{"formula": "WO3N2H4", "sg": "P3221", "xc": "r2SCAN+U+rVV10", "mean electron effective mass [m_e]": 2.00}
{"formula": "Sr₂AgO₂Cl", "sg": "R-3m", "xc": "r²SCAN", "mean electron effective mass [m_e]": 0.74}
{"formula": "C₆H₆MnO₆S", "sg": "Pnma", "xc": "r2SCAN+rVV10", "mean electron effective mass [m_e]": 3.90}
{"formula": "SrYAuS₃", "sg": "Cmcm", "xc": "r²SCAN", "mean electron effective mass [m_e]": 0.65}
{"formula": "GeV2O6", "sg": "P-1", "xc": "r2SCAN+U", "mean electron effective mass [m_e]": 1.40}
{"formula": "Ba₃MnU₂S₉", "sg": "P-3m1", "xc": "r2SCAN+rVV10", "mean electron effective mass [m_e]": 4.00}
{"formula": "MgV₄O₈", "sg": "Cm", "xc": "HSE06", "mean electron effective mass [m_e]": 2.50}
{"formula": "NaPtO(SO₄)", "sg": "C2/c", "xc": "r²SCAN", "mean electron effective mass [m_e]": 0.36}
{"formula": "Ba₂Ag₂HfSe₅", "sg": "C2/m", "xc": "r2SCAN+rVV10", "mean electron effective mass [m_e]": 0.46}
{"formula": "Na3Np3HfS8", "sg": "R-3m", "xc": "r²SCAN", "mean electron effective mass [m_e]": 0.43}
{"formula": "AgBiMoO5", "sg": "C2/c", "xc": "r²SCAN", "mean electron effective mass [m_e]": 0.99}
{"formula": "KNiTiS3", "sg": "P21/m", "xc": "r²SCAN", "mean electron effective mass [m_e]": 3.40}